First-principles data

Compound & Symmetry & Functional & Result \\
\hline
monoclinic Ca$_{2}$MgIrO$_{6}$ & No. 12 & r²SCAN & electrons per atom (filled shells, Ir 5d) 6.0; band centre from the valence band top (filled shells, Ir 5d) -5.35 eV; electrons per atom (filled shells, O 2p) 5.1; band centre from the valence band top (filled shells, O 2p) -3.02 eV \\
triclinic C$_{8}$H$_{18}$N$_{12}$ & No. 2 & r2SCAN+rVV10 & hole mass (at 7° from the normal to the bc plane) 42 m_e \\
Sr2ZnGe3 & P63/mmc & r²SCAN & bulk modulus 52 GPa \\
triclinic C$_{20}$H$_{16}$Cl$_{2}$N$_{2}$O$_{4}$Zn$_{2}$ & No. 2 & r2SCAN+rVV10 & shear modulus 7.2 GPa; Young's modulus 19.5 GPa; Poisson ratio 0.35; density 1.90 g/cm³; hydrostatic bulk modulus 14.6 GPa; universal anisotropy index 6.5 \\